r2SCAN gives BeGeP2 (I-42d) a theoretical density of 3.41 g/cm3, a formation energy ΔEcp relative to the most competing phases of -41 meV per atom and a crystal binding energy relative to isolated atoms of 3.95 eV per atom.
r2SCAN gives ZrOSe (P4/nmm, tetragonal) a theoretical density of 6.86 g/cm3 and a formation energy ΔEcp relative to the most competing phases of 58 meV per atom.
r2SCAN predicts that CaNa2O2 (C2/c, monoclinic) has a theoretical density of 2.51 g/cm3 and a crystal binding energy relative to isolated atoms of 3.96 eV per atom.
r2SCAN+U+rVV10 gives manganese trihydroxide (P1, triclinic) a theoretical density of 3.08 g/cm3 and a formation energy ΔEcp relative to the most competing phases of 36 meV per atom.
r2SCAN gives CuAl (Pm-3m) a theoretical density of 5.82 g/cm3, a crystal binding energy relative to isolated atoms of 3.91 eV per atom and a N(EF) of 0.26 per eV per atom. When CuAl (η, C2/m) is measured, the density is 5.31 g/cm³.
r2SCAN+rVV10 gives TiBa2PoO6 (R3, rhombohedral) a theoretical density of 7.09 g/cm3, a formation energy ΔEcp relative to the most competing phases of 16 meV per atom and a crystal binding energy relative to isolated atoms of 5.63 eV per atom.
PBE predicts that BaPtGe3 (I4mm) has a theoretical density of 8.25 g/cm3, a formation energy ΔEcp relative to the most competing phases of -93 meV per atom, a crystal binding energy relative to isolated atoms of 4.37 eV per atom and a N(EF) of 0.32 per eV per atom.
PBE gives CrCs2Se2 (Ibam, orthorhombic) a theoretical density of 4.26 g/cm3, a formation energy ΔEcp relative to the most competing phases of 65 meV per atom and a crystal binding energy relative to isolated atoms of 2.98 eV per atom.
r2SCAN gives Gd4N2Se3 (C2/m, monoclinic) a theoretical density of 6.98 g/cm3, a formation energy ΔEcp relative to the most competing phases of -30 meV per atom and a crystal binding energy relative to isolated atoms of 5.74 eV per atom.
r2SCAN+rVV10 gives Bi5TiCe3 (P63/mcm, hexagonal) a theoretical density of 9.75 g/cm3, a formation energy ΔEcp relative to the most competing phases of -27 meV per atom, a crystal binding energy relative to isolated atoms of 4.27 eV per atom and a N(EF) of 0.48 per eV per atom.
r2SCAN gives AuPtCa2 (Fm-3m, cubic) a theoretical density of 8.86 g/cm3, a crystal binding energy relative to isolated atoms of 4.21 eV per atom and a N(EF) of 0.51 per eV per atom.
r2SCAN+U predicts that VFeLa2O6 (P21/c, monoclinic) has a theoretical density of 6.54 g/cm3 and a formation energy ΔEcp relative to the most competing phases of 7 meV per atom.
r2SCAN gives RhNb3 (Cmmm, orthorhombic) a theoretical density of 9.36 g/cm3, a formation energy ΔEcp relative to the most competing phases of 128 meV per atom, a crystal binding energy relative to isolated atoms of 6.37 eV per atom and a N(EF) of 1.08 per eV per atom.
PBE predicts that hafnium(II) chloride (Pnma, orthorhombic) has a theoretical density of 5.35 g/cm3, a formation energy ΔEcp relative to the most competing phases of 100 meV per atom and a crystal binding energy relative to isolated atoms of 4.60 eV per atom.
r2SCAN gives Ir6Mn6Re (Immm, orthorhombic) a theoretical density of 15.43 g/cm3, a formation energy ΔEcp relative to the most competing phases of 46 meV per atom, a crystal binding energy relative to isolated atoms of 5.76 eV per atom and a N(EF) of 0.59 per eV per atom.
PBE predicts that Pt3Zr5 (P63/mcm, hexagonal) has a theoretical density of 10.77 g/cm3, a formation energy ΔEcp relative to the most competing phases of 23 meV per atom, a crystal binding energy relative to isolated atoms of 6.78 eV per atom and a N(EF) of 1.15 per eV per atom.